## Br2F2KRb (Cmcm)
r²SCAN+D3(BJ)-ATM results
static relative permittivity: 7.9

## Cl2H2K3NaO2 (Pm)
MACE-MPA-0 (machine-learned potential) results
formation energy from the elements: -1.68 eV atom⁻¹